DFT results

Task: estimate the DFT-PBEsol result for a neutral Sc antisite on the Tl site (ScTl) (site 2 of 2) in Tl$_2$ScRbI$_6$ in R3, rhombohedral (30-site supercell).
Answer: net spin magnetic moment per cell 2 μ_B and maximum site-projected spin moment 0.609 μ_B

Task: estimate the optB88-vdW result for a neutral Sc monovacancy (VSc) in HfSc$_2$Mg in P4/mmm, tetragonal (supercell size: 48 atoms, reference: pure elements) (remark: doubtful: it includes the strain energy of another functional's geometry).
Answer: formation enthalpy 1.84 eV

Task: estimate the DFT (LDA) result for W$_2$InScO$_8$ in P$\bar{3}$m1, trigonal.
Answer: E$_{form}$ -2.57 eV per atom

Task: estimate the hybrid DFT (HSE06) result for As at the P position (AsP) (next to 6 Cr and 3 Nb) in CrNbP in P31m, trigonal (1/9 substitution) (remark: doubtful: a missing or small moment may come from starting with too little spin, or none).
Answer: net spin magnetic moment per cell 0.000 μ_B and maximum site-projected spin moment 0.002 μ_B

Q: What does PBEsol+SOC give for Ag at the Mn position (AgMn) in Al$_9$Mn$_3$Si in P6$_3$/mmc, hexagonal (1/6 substitution) (remark: doubtful: the moment doesn't fit the electron count, so bands are partly filled on this k-mesh)?
A: The net spin magnetic moment per cell is 4.218 μ_B, the maximum site-projected spin moment is 1.041 μ_B and the maximum magnitude of the site-projected orbital moment is 0.021 μ_B.

Task: estimate the OFR2 result for Li at the Ca position (Li$_{Ca}$) in V$_2$CaO$_5$ in P2$_1$/m, monoclinic (1/4 substitution) (remark: doubtful).
Answer: net spin magnetic moment per cell 0.004 μ_B and maximum site-projected spin moment 0.931 μ_B

Task: estimate the BLYP result for a neutral Ti antisite on the Sr site (TiSr) in TiCuSrH$_6$ in F$\bar{4}$3m, cubic (36-site supercell).
Answer: density of states within about 0.4 eV of the Fermi energy 0.261 states/eV per atom, spin polarisation near the Fermi level 41.96 %, net spin magnetic moment per cell 6 μ_B and maximum site-projected spin moment 2.229 μ_B

Q: What does r2SCAN-L give for a neutral B monovacancy (VB) in In$_3$BN$_4$ in P$\bar{4}$3m, cubic (supercell size: 64 atoms, reference: pure elements) (remark: doubtful: it includes the strain energy of another functional's geometry)?
A: The formation enthalpy is 5.90 eV.